First-principles data

Compound  Symmetry  System  Method  Ionization potential (IP) [eV]
AgReO4  I41/a  (001) surface, 11.6 Å film  DFT-PBE  7.45